How well do first-principles methods describe Ca2NBr (R-3m)?

Lattice constant c. Measurements give 21.558 Å. Calculations give 20.43 Å with DFT-PBEsol and 20.6 Å with DFT-r2SCAN.

Lattice constant a. Experiment gives 3.717 Å. Calculations give 3.664 Å with DFT-PBEsol and 3.71 Å with DFT-r2SCAN.